When Ta6LuCl18 in R-3 is calculated with r2SCAN+rVV10, the ab-plane effective electron mass is 38 mₑ and the conduction-band effective mass along c is 9.8 mₑ.

When Ac2YK3O6 in C2/m is calculated with r²SCAN, the formation enthalpy is -2.8 eV/atom.

When 6H-Ru2InBa3O9 is calculated with r2SCAN shifted to the HSE06 gap, the ordinary-ray index of refraction at a wavelength of 589 nm is 2.14 and the n (E ∥ c, λ = 589 nm) is 3.34.

When Pu3CrLi4S8 in R-3m is calculated with r²SCAN, the formation enthalpy is -1.7 eV/atom.

We ran r²SCAN on CuCs2H5 in I4mm and found that its ab-plane effective electron mass is 0.93 mₑ and its conduction-band effective mass along c is 2.9 mₑ.

When Y2ScGaO in P4/mmm is calculated with r²SCAN, the gallium 4p occupation number per atom is 2.6, the centroid of the occupied Ga 4p PDOS (E_F = 0) is -2.12 eV, the oxygen 2p occupation number per atom is 4.9 and the centroid of the occupied O 2p PDOS (E_F = 0) is -6.85 eV.

We ran r²SCAN on NiSc4B14 in P4/mnc and found that its g(E_F) is 0.13 per eV per atom.

We ran r²SCAN on Ta6FeGa2 in P-62m and found that its lightness in the CIE L*a*b* color space is 78, its a* is 1, its color parameter b* is 3 and its CIELAB chroma is 3.